Computed values

Task: estimate the PBE0@PBE result for β-Li2O4S (P21/c).
Answer: calculated band gap 8.92 eV